Calculated properties

With r2SCAN+rVV10, we obtain for SiH2I2 adsorbed on fluorinated bixbyite In2O3(111), with 3.4 bridging F per nm² (coverage 0.56 per nm², intact) (remark: partly dissociated, with a bond stretched by over 18%; at best metastable, as a reacted form is lower in r2SCAN+rVV10; a bond of the surface opens) a shortest bond from adsorbate I to surface In of 2.86 angstrom, a shortest bond from adsorbate Si to surface F of 1.61 angstrom, a largest I-Si bond length change upon adsorption of 0.474 angstrom and a largest Si-H bond length change upon adsorption of -0.012 angstrom.